Crystal; System; Functional; Remark; Average cation–anion–cation bond angle between linked octahedra [°]; Largest absolute difference between a cell angle and 90° [°]
8-formula-unit CaTiO3 perovskite supercell with 1 Nd substituted for Ca and 1 Al for Ti; one special quasirandom structure, stress-free, space group P1, pseudo-cubic axes ordered a ≤ b ≤ c; r2SCAN+rVV10; "not checked against measurements; the perovskite cell's tilts and polarity may come from its cation order"; 155.6; 0.6
Ruddlesden–Popper (RP) compound Ca5Hf4O13; cell and ions fully relaxed at 0 GPa, Cmc2₁, Ruddlesden-Popper prototype axes ordered a ≤ b; DFT (LDA); not checked against measurements; 145.3; 1.9